Calculated properties

zincite (zinc monoxide), indium atom occupying a zinc lattice site paired with a sodium atom occupying a zinc lattice site, charge 0, atom: Na with 4 O at 2.15 to 2.21 Å, part of the defect
functional: PBEsol ΔSCF on r2SCAN geometries
remark: such values missed their lab check, which had only other elements
Na 1s core-level shift with respect to Na_Zn in the -1 charge state: 0.41 eV